Computed values

At the HSE06 at r²SCAN's lattice level, a F_As center in GaAs (charge state +2, C_2v symmetry) shows an average F–Ga bond length (2 bonds of the defect F, 64-site supercell, single k-point) of 2.064 angstrom.